methylated silica glass (SiCOH) with equal numbers of methyl groups and Si atoms (simulation cell Si22C22O33H66), reaction Si-CH3 + H2O → Si-OH + CH4 of one molecule with one Si-CH3 bond, attack at the Si of one SiO2C2 unit, 1.85 Å bond picked for low saddle-point energy, leaving C attached to 3 H and 1 Si at 111°, 111° and 113° to this bond | r2SCAN+rVV10 (remark: this method missed its lab check on reaction energies; the glass is a bond-switching model) | reaction free energy ΔG (T = 25 °C, p = 1 bar for each gas, byproduct desorbed into the gas) -1.15 eV | reaction free energy ΔG (T = 400 °C, p = 1 bar for each gas, byproduct desorbed into the gas) -1.12 eV | reaction free energy ΔG (T = 900 °C, p = 1 bar for each gas, byproduct desorbed into the gas) -1.05 eV
an isolated pair of neutral Cr and Fe atoms, lowest electronic state found | scalar-relativistic r2SCAN | energy separation of the two lowest-lying electronic configurations found at an internuclear distance of 1 Å 0.06 eV | energy separation of the two lowest-lying electronic configurations found at an internuclear distance of 1.1 Å 0.24 eV | energy separation of the two lowest-lying electronic configurations found at an internuclear distance of 1.2 Å 0.47 eV | energy separation of the two lowest-lying electronic configurations found at an internuclear distance of 1.3 Å 0.68 eV | energy separation of the two lowest-lying electronic configurations found at an internuclear distance of 1.4 Å 0.67 eV | energy separation of the two lowest-lying electronic configurations found at an internuclear distance of 1.5 Å 0.54 eV
bare Ru(0001) substrate, ordered monolayer of the carboxylic acid C12H24O2 (R-COOH → RCOO* + ½ H2, R = undecyl), 4.54 molecules/nm², 2 per cell | optB88-vdW on rev-vdW-DF2 geometries (remark: this kind of calculation missed its lab check; such changes were mostly too negative; noisy by about 0.05 eV) | work function change upon coating -1.51 eV
ZnO in P63mc, Ca on Zn's site at the inversion domain boundary of the type IDB* on (10-10), charge 0 | HSE06 on r2SCAN geometries (remark: not checked against measurements) | segregation energy at the site closest to the fault plane (negative = bound) -0.073 eV
Si-N bond breaking by HF2⁻(aq) in SiCN modeled as a Si(OH)3-NHSi(CH3)3 cluster, 3 extra explicit H2O, [etchant] = 1 M, associative pathway | ωB97M-V/C-PCM//B3LYP-D4 (remark: this method missed its lab check) | Gibbs free energy of the reactant complex relative to the separated reactants at 25 °C 24.2 kJ mol⁻¹ | ΔG‡(TS1) vs. separated reactants (Si–F formation, 25 °C) 55.6 kJ mol⁻¹ | Gibbs energy of the addition intermediate at 25 °C measured from the isolated reactants 7.4 kJ mol⁻¹ | Gibbs free energy of TS2 (Si–N bond cleavage) relative to the separated reactants at 25 °C 16.9 kJ mol⁻¹ | G(product complex) − G(separated reactants) at 25 °C -13.9 kJ mol⁻¹
bare β-Si3N4(0001), Al atom (bonded to 3 C, and to N of the surface) of intact adsorbed AlMe3, coverage 0.67 per nm² | HSE06 ΔSCF on r2SCAN+rVV10 geometries (remark: not checked against measurements; the surface is metastable, as it has a lower form; at best metastable, as a reacted form is lower) | Al 2p3/2 XPS binding energy relative to that of Al with 3 C neighbours in trimethylaluminium vapour 1.77 eV
low-density amorphous structure of InGaZnO4 at 5.53 grams per cubic centimetre, O atom (bonded to 1 In, 1 Ga and 1 Zn at 1.87 to 2.09 Å), defect-free, melt-quenched sample 1 | LAK on r2SCAN geometries (remark: such values missed their lab check; a learned potential made the glass) | ¹⁷O NMR quadrupolar coupling parameter C_Q 3.65 MHz
the reaction CH3C(CH)OH* → CH3C(C)OH* + H* on Ir(111) | harmonic transition-state theory on r2SCAN+rVV10//rev-vdW-DF2 (remark: the same calculation in rev-vdW-DF2 missed its lab check on barriers) | log10 of the reverse reaction rate per site in s⁻¹ at unit coverages and 300 °C 6.1
interstitial Ru in H-free amorphous SiOC at 9% C, charge state 0, averaged over the lowest-energy site in each cell | DFT (r2SCAN) (remark: this method missed its lab check; the glass is a bond-switching model) | NN distance around Ru 2.05 Å
H-terminated Ge(100)-(2×1) with one H per dimer atom, reaction Ge-H* + MoO2Cl2 → Ge-MoO2Cl* + HCl (ligand exchange on a hydrogen-ended surface), lateral cell area of 1.28 nm² | transition-state theory on rev-vdW-DF2//r2SCAN+rVV10 (remark: not checked against measurements) | decadic logarithm of the rate per available site in 1/s, from the gas phase over the barrier, at 1 Torr and 100 °C -7.9 | decadic logarithm of the rate per available site in 1/s, from the gas phase over the barrier, at 1 Torr and 200 °C -6.0 | decadic logarithm of the rate per available site in 1/s, from the gas phase over the barrier, at 1 Torr and 300 °C -4.7 | decadic logarithm of the rate per available site in 1/s, from the gas phase over the barrier, at 1 Torr and 400 °C -3.8 | log10 of the surface reaction rate constant in s⁻¹, starting from the adsorbed state, at 100 °C -0.5 | log10 of the surface reaction rate constant in s⁻¹, starting from the adsorbed state, at 200 °C 2.3
amorphous SiO2 with 1.4 free OH per nm², ligand transfer O* + Hhfac → O-H* + hfac*, which hands hfac to a top Si atom (originally bonded to 4 O), 1.45 nm² cell | ωB97M-V//r2SCAN+rVV10 (remark: not checked against measurements; a higher saddle may lie on the way; one patch of a glass that a learned potential made; the barrier may be largely the molecule's release from another site; the site is in a strained three-membered ring; the surface is metastable, as it has a lower form) | intrinsic barrier from the adsorbed state 1.06 eV | relative energy of the transition state, with the separated reactants as zero 0.08 eV | overall energy barrier (largest energy rise from any state to any later state) 1.06 eV
amorphous In-Ga-O with In:Ga = 1:1, O atom (bonded to 1 In and 2 Ga at 1.84 to 2.17 Å), defect-free, melt-quenched sample 3 | DFT (r2SCAN) (remark: such values missed their lab check; a learned potential made the glass) | ¹⁷O NMR quadrupolar coupling parameter C_Q 4.37 MHz | EFG tensor asymmetry 0.28
intermediate structure of parallel bilayer MoS2 halfway between the AbA BcB and AbA CaC configurations, sites labeled bottom to top, uppercase for anions and lowercase for cations | HSE06-D3(BJ) on r2SCAN+rVV10 geometries (remark: not checked against measurements; sensitive to the layer spacing, which this method didn't relax) | stacking energy relative to AbA BcB 24.96 meV per unit cell
tetragonal P42/nmc HfO2 with Y and Ta substituting 6.25% and 6.25% of the cations, respectively, in-plane lattice fixed to the polar phase's (001) plane at 0% biaxial strain, most stable orientation of this phase, one Hf28Y2Ta2O64 special quasirandom structure | r2SCAN+rVV10 (remark: the tetragonal cell is distorted, and is tetragonal only on average) | effective coordination number of oxygen 3.2 | average length of bonds to O 2.121 Å
gaseous W(OMe)3⁺, singlet, cation of: trimethoxotungsten | ωB97X-D3(BJ) | Hirshfeld charge of the tungsten atom 0.71 e | Hirshfeld charge per OMe ligand 0.10 e
amorphous In-Ga-Zn-O (In:Ga:Zn = 2:3:1), O atom (bonded to 3 Ga; 3.40 Å from the defect) at interstitial H (charge -1; as H on metal; nearest metals Ga at 1.6 Å, In at 2.2 Å, Ga at 3.0 Å, Zn at 3.0 Å and Ga at 3.3 Å) | LAK on r2SCAN geometries (remark: such values missed their lab check; a learned potential made the glass; usually not the lowest form at this charge; includes a lasting rearrangement of the glass) | ¹⁷O NMR quadrupolar coupling parameter C_Q 5.24 MHz
gaseous HfI⁺, cation of: hafnium monoiodide | ωB97M-V//ωB97X-D3(BJ) (remark: spin-contaminated) | ground-state 2S + 1 value 1
ZrN in Fm-3m, Cl trapped at a vacancy of Zr, Cl next to 6 N and 4 Zr, including the vacancy's formation, Cl taken from Cl2 gas, removed Zr referred to the pure element | DFT (r2SCAN) (remark: not checked against measurements) | dissolution energy neglecting zero-point vibrations 5.45 eV | dissolution energy including zero-point vibrational energy 5.49 eV
a-Al2O3 with 7.2 F/nm², ligand transfer F* + SiHCl(CH3)2 → Cl* + SiHF(CH3)2, which hands Cl to a top Al atom (originally bonded to 2 O and 2 F), A = 1.11 nm² per surface cell | rev-vdW-DF2//r2SCAN+rVV10 (remark: r2SCAN+rVV10 missed its lab check on barriers; one patch of a glass that a learned potential made; the barrier may be largely the molecule's release from another site; the surface is metastable, as it has a lower form) | intrinsic barrier from the adsorbed state 0.91 eV | relative energy of the transition state, with the separated reactants as zero 0.14 eV | reverse activation barrier relative to the adsorbed products 0.58 eV
single Ir atom on bicrystalline freestanding monolayer h-BN, 21.8° tilt boundary, 5-7 ring structure with N-N bonds, at its adsorption site for approach from above | r2SCAN+rVV10 | net Bader charge of Ir -0.09 e | Hirshfeld magnetic moment of Ir 0.95 Bohr magnetons | net magnetic moment (spin) 1 Bohr magnetons | r_min(Ir–N) 2.00 Å | r_min(Ir–B) 2.23 Å
the gas-phase dissociation As(OEt) → As + OEt | B2GP-PLYP-D3(BJ)//ωB97X-D3(BJ) (remark: not checked against measurements; a structure keeps a stray imaginary mode) | bond strength (BDE, 0 K) 2.74 eV
dissociation of adsorbed Al(CH3)3Br into adsorbed Al(CH3)2Br and CH3 on the Al-terminated Al3Ti(110) surface | harmonic transition-state theory on r2SCAN+rVV10//rev-vdW-DF2 (remark: the same calculation in rev-vdW-DF2 missed its lab check on barriers; only an estimate, as no saddle converged; further bonds break past the saddle) | lg(k_fwd/s⁻¹) at 200 °C 8.6 | lg(k_fwd/s⁻¹) at 300 °C 9.3 | lg(k_fwd/s⁻¹) at 400 °C 9.8
neutral Mg atom interacting with a neutral Fe atom in vacuum, lowest-lying state found, central collision (b = 0), energy in the centre-of-mass frame | scalar-relativistic ωB97M-V (remark: not checked against measurements) | closest-approach distance at 1 eV 2.100 Å | closest-approach distance at 3 eV 1.784 Å | closest-approach distance at 10 eV 1.434 Å | closest-approach distance at 30 eV 1.145 Å | closest-approach distance at 100 eV 0.879 Å | closest-approach distance at 300 eV 0.638 Å
gas-phase dissociative ionization e⁻ + Ga(NMe3) → Ga⁺ + NMe3 + 2 e⁻ | ωB97M-V//ωB97X-D3(BJ) (remark: not checked against measurements) | thermodynamic threshold (T = 0 K) 6.35 eV